DFT results

At the HSE12s level, ZrZn2Ga intermetallic (P4/mmm) shows a density of states within about 0.2 eV of the Fermi level of 0.262 states/eV per atom and a mean Fermi velocity of 7.517 10⁵ m/s. At the vdW-DF3-opt1 level, 1T-TaS2 shows a density of states within about 0.2 eV of the Fermi level of 0.490 states/eV per atom and a mean Fermi velocity of 5.350 10⁵ m/s. According to MS0, Ir2PdLi3 intermetallic (Cmmm) (keeping the Ir2PdZn3 lattice) has a density of states within about 0.2 eV of the Fermi level of 0.836 states/eV per atom. According to PBEsol, ε-Ag3Sn (Pmmn) has a density of states within about 0.2 eV of the Fermi level of 0.277 states/eV per atom. According to vdW-DF2, Ti3N (R-3c) has a density of states within about 0.2 eV of the Fermi level of 0.917 states/eV per atom. According to BEEF-vdW, lanthanum gallium silicide (LaGa6Si) (P4/mmm) (remark: doubtful) has a density of states within about 0.2 eV of the Fermi level of 0.413 states/eV per atom. According to HSEsol+SOC, SrMgAu2In2 (P-3m1) has a density of states within about 0.2 eV of the Fermi level of 0.336 states/eV per atom. According to r²SCAN+SOC, CaZrIr2 intermetallic (P4/mmm) (remark: doubtful) has a density of states within about 0.2 eV of the Fermi level of 0.369 states/eV per atom and a mean Fermi velocity of 5.243 10⁵ m/s. At the r2SCAN level, Sc2S (P4/nmm) (+0.75% biaxial strain in the (100) plane) shows a density of states within about 0.2 eV of the Fermi level of 0.717 states/eV per atom, an energy relative to the unstrained cell of 0.951 meV/atom and a mean in-plane stress, positive in tension of 0.943 GPa. According to AM05, In2BNP2 (Cm) has a density of states within about 0.2 eV of the Fermi level of 0.049 states/eV per atom. According to HSE12s, InBi intermetallic (P4/nmm) has a density of states within about 0.2 eV of the Fermi level of 0.125 states/eV per atom. According to AM05, Pt3GeSi2 (C222) (keeping the Pt3PdSi2 lattice) has a density of states within about 0.2 eV of the Fermi level of 0.339 states/eV per atom. At the PBEsol level, Mo3TiC2Sn2 (P3m1) (keeping the Nb3TiC2Sn2 lattice) (remark: doubtful: the average over energy may be far from the value at the Fermi level itself, and can even change the other way) shows a density of states within about 0.2 eV of the Fermi level of 0.594 states/eV per atom. At the HISS level, fcc Ir (Fm-3m) (+0.8% axial strain in the [110] direction) shows a density of states within about 0.2 eV of the Fermi level of 0.643 states/eV per atom and a mean Fermi velocity of 10.17 10⁵ m/s. At the r2SCAN level, zirconium sulfide (Zr2S) (P63/mmc) (-1.5% axial strain in the [0001] direction) shows a density of states within about 0.2 eV of the Fermi level of 0.358 states/eV per atom, an energy relative to the unstrained cell of 3.086 meV/atom and a uniaxial stress, positive in tension of -3.365 GPa. According to AM05, VNbSiGe (Pmm2) has a density of states within about 0.2 eV of the Fermi level of 0.542 states/eV per atom and a mean Fermi velocity of 4.354 10⁵ m/s.